Simulation summary

free-standing (010) slab of polar orthorhombic (Pca21) ZrO₂ with 6 cation layers, 1 Sr_Zr (top cation layer) + 1 V_O per 2×1 cell, cell area 54 Å², clean slab, polar axis ∥ [001] by r2SCAN+rVV10 (remark: not checked against measurements) -> E_sol (from rock-salt SrO, releasing m-ZrO₂) -1.209 eV per Sr, doping-induced change in the vacuum level difference (dopant-side surface minus opposite surface) -1.39 eV